| Formula | System | Method | Remark | Result |
|---|---|---|---|---|
| gaseous Ga(NMe3) | name: (trimethylamine)gallium | ωB97X-D3(BJ) | - | q_Hirshfeld(Ga) -0.17 e; Hirshfeld charge on the trimethylamine ligand 0.17 e; Hirshfeld atomic spin population of gallium 0.88; Hirshfeld spin population on the trimethylamine ligand 0.12 |
| gaseous GaCl2(OtBu) | name: (tert-butoxo)dichlorogallium | ωB97X-D3(BJ) | - | q_Hirshfeld(Ga) 0.57 e; Hirshfeld charge per Cl atom -0.19 e; Hirshfeld partial charge of the tert-butoxo ligand -0.18 e |
| gaseous GaFBr2 | name: dibromofluorogallium | ωB97X-D3(BJ) | - | q_Hirshfeld(Ga) 0.55 e; q_Hirshfeld(F) -0.29 e; Hirshfeld charge per Br atom -0.13 e |
| gaseous GaH2Cl⁻ | doublet, anion of: chlorodihydridogallium | ωB97X-D3(BJ) | - | q_Hirshfeld(Ga) -0.13 e; Hirshfeld charge per H atom -0.21 e; q_Hirshfeld(Cl) -0.46 e; Hirshfeld atomic spin population of gallium 0.79; Hirshfeld spin population per H atom 0.07; Hirshfeld atomic spin population of chlorine 0.07 |
| gaseous GaMe2⁻ | singlet, anion of: dimethylgallium | ωB97X-D3(BJ) | - | q_Hirshfeld(Ga) -0.21 e; Hirshfeld charge per methyl ligand -0.39 e |
| gaseous GaO(OH)⁻ | doublet, anion of: hydroxooxogallium | ωB97X-D3(BJ) | - | q_Hirshfeld(Ga) 0.07 e; Hirshfeld charge on the terminal O atom bonded to the central Ga -0.68 e; net Hirshfeld charge of the hydroxide ligand -0.39 e; Hirshfeld atomic spin population of gallium 0.63; integrated spin density on the monoatomic O ligand of the central Ga (Hirshfeld partitioning) 0.28; sum of Hirshfeld spin populations on O and H of the hydroxo ligand 0.09 |
| gaseous GaH(NMe3) | name: hydrido(trimethylamine)gallium | ωB97X-D3(BJ) | - | q_Hirshfeld(Ga) 0.02 e; Hirshfeld charge on the terminal H atom bonded to the central Ga -0.22 e; Hirshfeld charge on the trimethylamine ligand 0.20 e |
| gaseous GaCl(OEt) | name: chloro(ethoxo)gallium | ωB97X-D3(BJ) | - | q_Hirshfeld(Ga) 0.44 e; q_Hirshfeld(Cl) -0.23 e; sum of Hirshfeld atomic charges over the ethoxo ligand -0.21 e; Hirshfeld atomic spin population of gallium 0.68; Hirshfeld atomic spin population of chlorine 0.14; spin population on the ethoxido ligand from Hirshfeld analysis 0.17 |
| gaseous GaF3(C2H4) | name: (ethylene)trifluorogallium | ωB97X-D3(BJ) | - | q_Hirshfeld(Ga) 0.65 e; Hirshfeld charge per F atom -0.31 e; Hirshfeld partial charge on the coordinated ethylene 0.27 e |
| gaseous GaMe2(OMe)⁻ | doublet, anion of: methoxodimethylgallium | ωB97X-D3(BJ) | the ion is at best metastable | q_Hirshfeld(Ga) 0.10 e; minimum Hirshfeld partial charge on any one CH3 ligand -0.33 e; maximum Hirshfeld charge on a single methyl ligand -0.32 e; Hirshfeld charge on the methoxy ligand -0.46 e; Hirshfeld atomic spin population of gallium 0.72; minimum Hirshfeld spin population of an individual coordinated methyl group 0.10 |
| gaseous GaMe(NHMe)⁺ | singlet, cation of: methyl(methylamido)gallium | ωB97X-D3(BJ) | - | q_Hirshfeld(Ga) 0.86 e; Hirshfeld charge on the CH₃ ligand 0.09 e; Hirshfeld charge on the methylamido ligand 0.05 e |
| gaseous GaMe(NEt2)⁺ | singlet, cation of: (diethylamido)(methyl)gallium | ωB97X-D3(BJ) | - | q_Hirshfeld(Ga) 0.71 e; Hirshfeld charge on the CH₃ ligand 0.06 e; net Hirshfeld charge on the diethylamide ligand 0.23 e |
| gaseous GaMe(tBu)⁺ | singlet, cation of: (tert-butyl)(methyl)gallium | ωB97X-D3(BJ) | - | q_Hirshfeld(Ga) 0.79 e; Hirshfeld charge on the CH₃ ligand 0.04 e; tBu group charge (Hirshfeld) 0.16 e |
| gaseous Ga(OEt)2⁻ | singlet, anion of: diethoxogallium | ωB97X-D3(BJ) | - | q_Hirshfeld(Ga) -0.03 e; least positive Hirshfeld charge on one ethoxo ligand -0.50 e; most positive Hirshfeld charge on one ethoxo ligand -0.47 e |
| gaseous GaOCl | name: chlorooxogallium | ωB97X-D3(BJ) | - | q_Hirshfeld(Ga) 0.62 e; q_Hirshfeld(O) -0.50 e; q_Hirshfeld(Cl) -0.13 e |
| gaseous GaBr2⁻ | singlet, anion of: gallium dibromide | ωB97X-D3(BJ) | - | q_Hirshfeld(Ga) -0.05 e; Hirshfeld charge per Br atom -0.47 e |
| gaseous GaH3(thf)⁺ | doublet, cation of: trihydrido(tetrahydrofuran)gallium | ωB97X-D3(BJ) | - | q_Hirshfeld(Ga) 0.54 e; min. Hirshfeld charge, single terminal H on central Ga -0.06 e; maximum Hirshfeld charge among terminal H ligands on the Ga center 0.03 e; Hirshfeld charge on the tetrahydrofuran ligand 0.46 e; Hirshfeld atomic spin population of gallium 0.31; minimum Hirshfeld spin population on a terminal H atom bonded to the central Ga -0.01 |
| gaseous GaFCl2⁻ | doublet, anion of: dichlorofluorogallium | ωB97X-D3(BJ) | - | q_Hirshfeld(Ga) 0.18 e; q_Hirshfeld(F) -0.40 e; Hirshfeld charge per Cl atom -0.39 e; Hirshfeld atomic spin population of gallium 0.72; Hirshfeld atomic spin population of fluorine 0.07; Hirshfeld spin population per Cl atom 0.11 |
| gaseous Ga(NEt2)3⁻ | doublet, anion of: tris(diethylamido)gallium | ωB97X-D3(BJ) | - | q_Hirshfeld(Ga) 0.28 e; Hirshfeld charge on each diethylamido ligand -0.43 e; Hirshfeld atomic spin population of gallium 0.57; Hirshfeld spin population on each diethylamido ligand 0.14 |
| gaseous GaMe2(AsH3)⁺ | singlet, cation of: (arsine)dimethylgallium | ωB97X-D3(BJ) | - | q_Hirshfeld(Ga) 0.61 e; Hirshfeld charge per methyl ligand -0.03 e; Hirshfeld charge on the arsine ligand 0.44 e |
| gaseous GaH2(SiMe3) | name: dihydrido(trimethylsilyl)gallium | ωB97X-D3(BJ) | - | q_Hirshfeld(Ga) 0.30 e; Hirshfeld atomic charge of each terminal H bound to the Ga centre -0.14 e; Hirshfeld charge on the trimethylsilyl ligand -0.01 e |
| gaseous GaCp | name: (cyclopentadienyl)gallium | ωB97X-D3(BJ) | - | q_Hirshfeld(Ga) 0.20 e; q_Hirshfeld(Cp) -0.20 e |
| gaseous GaMe2(Me-amd) | name: (N,N'-dimethylacetamidinato)dimethylgallium | ωB97X-D3(BJ) | - | q_Hirshfeld(Ga) 0.47 e; Hirshfeld charge per methyl ligand -0.19 e; Hirshfeld charge on the N,N'-dimethylacetamidinato ligand -0.10 e |
| gaseous GaHI2 | name: hydridodiiodogallium | ωB97X-D3(BJ) | - | q_Hirshfeld(Ga) 0.36 e; q_Hirshfeld(H) -0.09 e; Hirshfeld charge per I atom -0.14 e |